Formula  Symmetry  System  Functional  Remark  Result  expt.
Ca2Sb  P4/nmm  -  GGA-PBEsol  doubtful  ρph(300 K) in the ab plane 124.7 micro-ohm cm; ρph(300 K) along c 262.1 micro-ohm cm; EPC constant λ 0.660; electron mean free path at 300 K 2.234 nm  -
SrAg2GaSi  #107  -  r²SCAN  -  ρph(300 K) in the ab plane 21.14 micro-ohm cm; ρph(300 K) along c 9.983 micro-ohm cm; EPC constant λ 0.393; electron mean free path at 300 K 9.955 nm  -
SrAlSi2  #164  -  r²SCAN  -  ρph(300 K) in the ab plane 51.09 micro-ohm cm; ρph(300 K) along c 119.6 micro-ohm cm; EPC constant λ 0.312; electron mean free path at 300 K 8.322 nm  -
Y2LuInO  P4/mmm  -  r²SCAN  -  ρph(300 K) in the ab plane 41.83 micro-ohm cm; ρph(300 K) along c 43.28 micro-ohm cm; electron mean free path at 300 K 4.045 nm  -
Sr2Ga3Al  P-6m2  -  r²SCAN  -  ρph(300 K) in the ab plane 24.99 micro-ohm cm; ρph(300 K) along c 61.79 micro-ohm cm; EPC constant λ 0.364; electron mean free path at 300 K 7.744 nm  -
fcc Pt  -  biaxially strained by +0.75% in the (111) plane  r²SCAN  -  ρph(300 K) in the ab plane 10.46 micro-ohm cm; ρph(300 K) along c 9.703 micro-ohm cm; EPC constant λ 0.678; electron mean free path at 300 K 5.089 nm  unstrained Pt (Fm-3m): resistivity 9.81 μΩ cm (273 K, bulk metal), electron–phonon coupling constant 0.6 (empirical, from tunnelling, Tc and specific heat); unstrained Pt (cubic, Fm-3m): resistivity 10.5 μΩ cm (293 K)
SrAg2Si2  #139  -  GGA-PBEsol  -  ρph(300 K) in the ab plane 11.15 micro-ohm cm; ρph(300 K) along c 7.309 micro-ohm cm; EPC constant λ 0.235; electron mean free path at 300 K 16.25 nm  -
Ti2SiSb3  #115  -  r²SCAN  -  ρph(300 K) in the ab plane 28.22 micro-ohm cm; ρph(300 K) along c 159.1 micro-ohm cm; EPC constant λ 0.305; electron mean free path at 300 K 7.323 nm  -
Rh  #194  biaxially strained by +2% in the (0001) plane  r²SCAN  -  ρph(300 K) in the ab plane 10.45 micro-ohm cm; ρph(300 K) along c 9.664 micro-ohm cm; EPC constant λ 0.517; electron mean free path at 300 K 4.612 nm  unstrained Rh (Fm-3m): resistivity 4.33 μΩ cm (polycrystal, 273 K, wrought metal), resistivity 4.5 μΩ cm (293 K, wrought metal), electron–phonon coupling constant 0.27 (empirical, from tunnelling, Tc and specific heat)
Ba2ScO4  I4/mmm  -  r²SCAN  doubtful  ρph(300 K) in the ab plane 105.5 micro-ohm cm; ρph(300 K) along c 51.50 micro-ohm cm; EPC constant λ 0.325; electron mean free path at 300 K 2.986 nm  -
W2RuCuAl8  P312  -  r²SCAN  doubtful  ρph(300 K) in the ab plane 199.4 micro-ohm cm; ρph(300 K) along c 266.1 micro-ohm cm; EPC constant λ 1.616; electron mean free path at 300 K 0.994 nm  -
Ca2LaSc  P4mm  -  GGA-PBEsol  doubtful  ρph(300 K) in the ab plane 82.84 micro-ohm cm; ρph(300 K) along c 88.03 micro-ohm cm; EPC constant λ 0.248; electron mean free path at 300 K 4.055 nm  -
K  #229  biaxially strained by +1% in the (001) plane  GGA-PBEsol  -  ρph(300 K) in the ab plane 6.156 micro-ohm cm; ρph(300 K) along c 6.247 micro-ohm cm; EPC constant λ 0.136; electron mean free path at 300 K 35.69 nm  unstrained K (Im-3m): resistivity 7.19 μΩ cm (electrical conductivity), resistivity 7.39 μΩ cm (polycrystal, 298 K), electron–phonon coupling constant 0.13 (empirical, from tunnelling, Tc and specific heat)
RuNiAgAl2  #107  -  r²SCAN  -  ρph(300 K) in the ab plane 9.351 micro-ohm cm; ρph(300 K) along c 11.53 micro-ohm cm; EPC constant λ 0.203; electron mean free path at 300 K 13.45 nm  -
NbTi2Mo5  #139  -  r²SCAN  -  ρph(300 K) in the ab plane 11.64 micro-ohm cm; ρph(300 K) along c 11.26 micro-ohm cm; EPC constant λ 0.604; electron mean free path at 300 K 5.713 nm  -
NbW3Ti2C3  #156  lattice fixed to that of NbW3Mo2C3  r²SCAN  -  ρph(300 K) in the ab plane 31.07 micro-ohm cm; ρph(300 K) along c 31.53 micro-ohm cm; EPC constant λ 0.353; electron mean free path at 300 K 6.998 nm  -
Au5InSb  #123  -  r²SCAN  -  ρph(300 K) in the ab plane 22.57 micro-ohm cm; ρph(300 K) along c 25.15 micro-ohm cm; EPC constant λ 0.830; electron mean free path at 300 K 5.540 nm  -
Mg6SnAl  #123  lattice fixed to that of Mg6GaAl  r²SCAN  -  ρph(300 K) in the ab plane 6.531 micro-ohm cm; ρph(300 K) along c 7.147 micro-ohm cm; EPC constant λ 0.332; electron mean free path at 300 K 16.45 nm  -
BaCuSi  P63/mmc  -  GGA-PBEsol  -  ρph(300 K) in the ab plane 22.55 micro-ohm cm; ρph(300 K) along c 92.58 micro-ohm cm; EPC constant λ 0.486; electron mean free path at 300 K 4.779 nm  -
YAuInAl4  #123  lattice fixed to that of YRhInAl4  r²SCAN  -  ρph(300 K) in the ab plane 17.60 micro-ohm cm; ρph(300 K) along c 31.68 micro-ohm cm; EPC constant λ 0.437; electron mean free path at 300 K 9.532 nm  -
MgIrZn  #107  -  r²SCAN  -  ρph(300 K) in the ab plane 12.61 micro-ohm cm; ρph(300 K) along c 9.141 micro-ohm cm; EPC constant λ 0.279; electron mean free path at 300 K 15.61 nm  -
Y3Ru2Ni  #123  -  r²SCAN  -  ρph(300 K) in the ab plane 9.066 micro-ohm cm; ρph(300 K) along c 5.149 micro-ohm cm; EPC constant λ 0.129; electron mean free path at 300 K 23.84 nm  -
WMoC  #164  -  r²SCAN  -  ρph(300 K) in the ab plane 20.80 micro-ohm cm; ρph(300 K) along c 18.58 micro-ohm cm; EPC constant λ 0.622; electron mean free path at 300 K 5.008 nm  -
Ta4NbMoC3  #156  -  r²SCAN  -  ρph(300 K) in the ab plane 19.99 micro-ohm cm; ρph(300 K) along c 14.38 micro-ohm cm; EPC constant λ 0.227; electron mean free path at 300 K 13.08 nm  -